First-principles data

According to TPSSh, C10H8BrN3O2 in P21/m has a computed energy gap of 3.16 eV.

At the CHGNet 0.3.0 (machine-learned potential) level, Nb3Mo13 in Amm2 ((001) in-plane biaxial strain of -1.6%) shows an average volume per atom of 16.2 Å^3/atom.

At the LDA level, Sc2FeCo3 in R-3m ((0001) in-plane biaxial strain of +0.8%) (remark: doubtful) shows an average volume per atom of 12.6 Å^3/atom.

According to SCAN, Al2STe2 in Imm2 has a hole effective mass m_h* harmonically averaged over directions of 0.585 mₑ.